DFT results

r2SCAN on HSE06 geometries gives an Y vacancy next to N replacing O in cubic yttrium oxide in Ia3̄, No. 206 (charge +1, spin 1/2, on the Y site with 6 O at a mean 2.28 Å, about C1 symmetry, nucleus: Y with 6 O at 2.21 to 2.43 Å and 1 N at 2.87 Å, 2.87 Å from the atom with the most spin) (remark: the isotropic part lacks core polarization) an A_iso(⁸⁹Y) of 4.04 MHz and an axial component b of the ⁸⁹Y hyperfine tensor (where A∥ = a + 2b) of -0.43 MHz.

PBEsol ΔSCF on HSE06 geometries gives an O atom (bonded to 1 Hf at 1.93 Å and 1 Zr at 1.99 Å with an angle of 102°; 2.4 Å from the defect's centre; 0.2 Å into the amorphous SiO2 from the SiO2/Hf0.5Zr0.5O2 interface nearest the channel's lower face) at interstitial H (charge -1; 2.2 Å into the amorphous SiO2 from the SiO2/Hf0.5Zr0.5O2 interface nearest the channel's lower face) in a stack of Hf0.5Zr0.5O2/SiO2 on Si(001) (remark: atoms' shifts narrowly missed their lab check; one small model of the interface) a defect-induced shift in the O 1s binding energy of the same atom of -1.96 eV, an initial-state term of ΔEB(O 1s) relative to the same atom in the defect-free model of -1.35 eV and a final-state contribution to the O 1s core-level shift relative to the same atom without the defect of -0.61 eV.

r2SCAN+rVV10//rev-vdW-DF2 predicts that the dissociation of adsorbed NH₃ into adsorbed NH₂ and H on CH₂CHCH₂-precovered Ir(111) (1.9 CH₂CHCH₂ per nm²) (lateral cell area: 1.03 nm²) (remark: not checked against measurements) has a ΔE_rxn (species adsorbed separately) of 0.18 eV.

r2SCAN+rVV10//rev-vdW-DF2 gives O2 adsorbed on Ru(10-15) precovered with 1.2 chd per nm² (1.69 nm² cell, chd: 1,3-cyclohexadiene) (remark: the same calculation in rev-vdW-DF2 missed its lab check on clean surfaces; an adsorbed state may be short-lived; it may split as it lands) an adsorption energy ΔE_ads (exothermic negative) of -2.69 eV.

r2SCAN+rVV10 gives In_n (n = 5) on O-precovered W(110) (½ ML O in threefold hollows, 2×1 periodicity) (lowest-energy 3D or upright configuration) a minimum In-In interatomic distance in the cluster of 3.12 Å, a shortest bond length to surface O of 2.43 Å, a Q_Bader of the cluster of 1.51 e, a Hirshfeld-partitioned net spin moment on the supported cluster of 0.0 μB and an adhesion energy of the cluster to the support, without cluster relaxation energy (positive = attractive) of 7.57 eV.

HSE06 on r2SCAN geometries predicts that an O atom (neighbours Zn at 1.80 Å (which has 3 O), Ga at 1.91 Å (4 O), Zn at 2.08 Å (4 O); 2.21 Å from the defect) at an O vacancy (charge +2; the missing O was bonded to 1 Ga and 3 Zn; nearest metals Ga at 2.0 Å, Zn at 2.1 Å, Zn at 2.6 Å, Zn at 2.7 Å and Ga at 3.2 Å) in amorphous gallium zinc oxide with an atomic Ga:Zn ratio of 1:5 (remark: such values missed their lab check; a learned potential made the glass) has a ¹⁷O quadrupolar coupling constant C_Q of 4.79 MHz and an electric field gradient asymmetry parameter of 0.66.

harmonic transition-state theory on rev-vdW-DF2 predicts that the reaction Al(CH3)2Cl* → Al(CH3)Cl* + CH3* on Al-terminated Al3Ti(110) precovered with 3.6 CH3CH(CH3)O per nm² (1.4 nm² cell) (remark: this method missed its lab check on clean surfaces' barriers; the layer rearranges into a higher form than its reference, and a lower one may exist; no saddle, and the path may rise further; may be too fast, as any rise to the separated fragments isn't counted) has a log10(reaction probability per collision from the gas) at 300 °C, site blocking by the layer ignored of -2.9.

PBEsol ΔSCF on r2SCAN+rVV10 geometries predicts that a surface Co atom (bonded to 7 Si, and to Ti of the adsorbate; 0.5 Å below the adsorbate-free surface's top heavy atom) beside intact adsorbed TiBr4 on pristine CoSi₂(111) terminated by a complete Si–Co–Si triple layer (adsorption density 0.91 nm⁻²) (remark: its lab check passed, but had no case like this; partly dissociated, with a bond stretched by over 18%; at best metastable, as a reacted form is lower) has an EB(Co 2p3/2) − EB(substrate Co 2p3/2) of 0.26 eV.